Computed values

| formula | space group | system | theory | remark | result |
|---|---|---|---|---|---|
| trigonal Al3InP2Sb2 | P3m1 | - | DFT (r2SCAN) | - | harmonic average of the effective mass of holes over crystal directions 0.274 m_0 |
| tetragonal Ga2In3N5 | I-4m2 | Al_{Ga} center, 1 in 10 | hybrid DFT (HSE06) | - | calculated maximum bandgap in the neighbourhood of the Fermi energy 1.196 eV; calculated occupied-unoccupied gap 1.196 eV |
| orthorhombic Ag3Ba2Ge2In2Li | Pmm2 | - | DFT (PBEsol) | - | R(589 nm) 54.40 %; 589 nm refractive index 1.763; extinction coefficient k at 589 nm 2.798; 193 nm refractive index 0.946; extinction coefficient k at 193 nm 1.715 |
| rhombohedral In3Te2 | R-3m | - | DFT (PBEsol) | - | bulk modulus 37 GPa |
| NbPd7 | I4/mmm | (100) surface, 7.8 Å film | hybrid DFT (HSE06) | - | density of states N(E) averaged over approximately EF ± 0.2 eV 0.406 states/eV per atom |
| orthorhombic GaNiV4 | Cmmm | (100) facet, 7.8 Å film | HISS | - | E_vac − EF 4.33 eV |
| monoclinic IrO5Ti2 | C2/m | (001) facet, 9.7 Å film | hybrid DFT (HSE06) | doubtful: it includes the strain energy of another functional's geometry | surface energy 0.86 J m-2 |
| orthorhombic Cr3Mo5N8 | Pmm2 | V_{Mo} (q = 0) center (site 3 of 4), 32-atom cell, from the pure elements | TM | doubtful: it includes the strain energy of another functional's geometry | E_form 1.56 eV |
| orthorhombic N4NbTiW2 | Amm2 | F_{N} center (next to 2 Nb, 1 Ti and 3 W), 1 in 12 | OFR2 | - | density of states N(E) averaged over approximately EF ± 0.4 eV 0.274 states/eV per atom |
| hexagonal MoNi3 | P6_3/mmc | (10-10) facet, 8.7 Å film | DFT (r2SCAN) | - | E_vac − EF 4.64 eV |
| tetragonal Ni8Sb | I4/mmm | - | GAM | - | magnetization M 0.29 μB/atom |
| monoclinic Cd2MgSe3 | Cm | V_{Se} (q = 0) center (site 6 of 6), 24-atom cell, from the pure elements | DFT (PBEsol) | doubtful: it relaxed to a cell whose proportions differ from the given one's by over 8% | E_form 2.88 eV |